Computed values

With optB88-vdW//r2SCAN+rVV10, we obtain for the reaction [S]* + Ta(NtBu)(NMe2)3 → NMe2* + [S]Ta(NtBu)(NMe2)2 (Ta(NtBu)(NMe2)3 = (tert-butylimido)tris(dimethylamido)tantalum) at a full inhibitor layer of butanethiol (bound by BuSH → C4H9* + S* + ½ H2; 2.7 per nm²), less one molecule per cell, on bare W(110) (1.48 nm² cell) (remark: not checked against measurements) a transition-state energy (relative to the separated reactants) of -0.74 eV, an activation barrier (from the adsorbed state) of 0.26 eV and a reaction energy (from the separated reactants to the separated products) of 2.54 eV.
Calculations on aqueous Si–H oxidation of Si(OH)3-H with H2O2 as the oxidant (1 M etchant, +3 explicit H2O, multi-step oxidation) with DLPNO-CCSD(T)/CBS//B3LYP-D4 plus ωB97M-V/SMD solvation (remark: this method missed its lab check) yield a Gibbs energy barrier at 25 °C (largest rise from the reactants or any minimum reached first) of 126.2 kJ/mol and a log10 of the Eyring rate per bond in s⁻¹ (25 °C, 1 mol/L of etchant) of -9.3.
Calculations on a (001) superlattice of perovskite SrTiO3 and BaTiO3 (1 and 1 cation planes in turn, stress-free, space group Cm, pseudocubic axes a ≤ b) with PBEsol (remark: not checked against measurements; the cell is polar, so this may be a frozen ferroelectric's response; omits the quantum motion that keeps real SrTiO3 non-polar) yield an ionic polarization from formal charges of 18.8 μC/cm².
With transition-state theory on r2SCAN+rVV10, we obtain for the reaction Ru(tmm)(CO)3 → Ru(tmm)(CO)2* + CO (Ru(tmm)(CO)3 = tricarbonyl(trimethylenemethane)ruthenium) at a full inhibitor layer of acetylacetone (enol) (bound by Hacac + OH* → C5H7O2* + H2O; 2.8 per nm²) on native copper oxide modeled as Cu2O(100) with 5.6 bridging OH nm⁻² (1.43 nm² surface unit cell, gas-phase pressure of 10 Pa) (remark: not checked against measurements; a higher saddle may lie on the way; from a constrained structure, not a true saddle; the constraint may raise the top; with estimated vibrations) a log10 of the net rate per site in s⁻¹, ignoring competing reactions (150 °C) of -31.7, a log10 of the net rate per site in s⁻¹, ignoring competing reactions (250 °C) of -25.9 and a log10 of the net rate per site in s⁻¹, ignoring competing reactions (350 °C) of -21.9.